Calculations on an O atom (bonded to 2 In and 2 Zn; 3.26 Å from the defect) at interstitial H (charge +1; as a hydroxyl; nearest metals Zn at 2.3 Å, Zn at 2.4 Å, In at 2.7 Å, Zn at 2.9 Å and In at 2.9 Å) in amorphous In-Zn oxide (In:Zn = 2:1) with LAK on r2SCAN geometries (remark: such values missed their lab check; a learned potential made the glass) yield a ¹⁷O quadrupolar coupling constant C_Q of -1.51 MHz.
With HSE06 on r2SCAN geometries, we obtain for an O atom (bonded to 3 In and 1 Ga; 2.95 Å from the defect) at an O vacancy holding one H (charge +1; as H on metal; the missing O was bonded to 1 In and 2 Ga; nearest metals Ga at 1.9 Å, In at 2.3 Å, Ga at 2.5 Å, Ga at 2.8 Å and Ga at 3.5 Å) in a-In-Ga-O (cation ratio In:Ga = 1:2) (remark: such values missed their lab check; a learned potential made the glass) a ¹⁷O quadrupolar coupling constant C_Q of 1.62 MHz.
With r²SCAN, we obtain for an O atom (bonded to 1 In and 3 Zn at 1.90 to 2.20 Å) in In-Ga-Zn oxide (amorphous, 2:1:3 metal atomic ratio) (defect-free, quenched sample 3) (remark: such values missed their lab check; a learned potential made the glass) a ¹⁷O quadrupolar coupling constant C_Q of -1.94 MHz and a quadrupole asymmetry parameter η of 0.54.
Calculations on an O atom (bonded to 2 Ga and 1 Zn; 2.47 Å from the defect) at interstitial H (charge +1; as a hydroxyl; nearest metals Ga at 2.5 Å, Ga at 2.6 Å, Ga at 2.6 Å, Zn at 2.7 Å and In at 2.8 Å) in In-Ga-Zn oxide (amorphous, 2:3:1 metal atomic ratio) with LAK on r2SCAN geometries (remark: such values missed their lab check; a learned potential made the glass) yield a ¹⁷O quadrupolar coupling constant C_Q of 5.47 MHz.
Calculations on an O atom (bonded to 1 In and 3 Ga; 3.08 Å from the defect) at interstitial H (charge +1; as a hydroxyl; nearest metals Ga at 2.5 Å, In at 2.6 Å, Ga at 2.6 Å, Ga at 2.7 Å and In at 2.8 Å) in amorphous In-Ga oxide (In:Ga = 1:5) with LAK on r2SCAN geometries (remark: such values missed their lab check; a learned potential made the glass) yield a ¹⁷O quadrupolar coupling constant C_Q of 2.93 MHz.
With HSE06 on r2SCAN geometries, we obtain for an O atom (bonded to 3 Ga; 3.33 Å from the defect) at an O vacancy (charge +2; the missing O was bonded to 3 Ga; nearest metals Ga at 1.9 Å, Ga at 2.1 Å, Ga at 2.4 Å, Ga at 3.5 Å and Ga at 3.5 Å) in a-Ga2O3 (remark: such values missed their lab check; a learned potential made the glass) a ¹⁷O quadrupolar coupling constant C_Q of 5.86 MHz.
With HSE06 on r2SCAN geometries, we obtain for an O atom (bonded to 2 In and 1 Ga; 3.45 Å from the defect) at interstitial H (charge +1; as a hydroxyl; nearest metals In at 2.3 Å, Ga at 2.4 Å, Ga at 2.7 Å, In at 3.0 Å and In at 3.2 Å) in a-In-Ga-O (cation ratio In:Ga = 2:1) (remark: such values missed their lab check; a learned potential made the glass) a ¹⁷O quadrupolar coupling constant C_Q of 6.28 MHz.
With HSE06 on r2SCAN geometries, we obtain for an O atom (neighbours Ga at 1.87 Å (which has 5 O), In at 2.22 Å (6 O), In at 2.24 Å (5 O), In at 2.28 Å (5 O); 2.54 Å from the defect) at interstitial H (charge -1; as H on metal; nearest metals In at 1.8 Å, Ga at 2.4 Å, Ga at 2.9 Å, In at 2.9 Å and Zn at 3.0 Å) in In-Ga-Zn oxide (amorphous, 3:2:1 metal atomic ratio) (remark: such values missed their lab check; a learned potential made the glass; usually not the lowest form at this charge) a ¹⁷O quadrupolar coupling constant C_Q of 1.59 MHz and a quadrupole asymmetry parameter η of 0.53.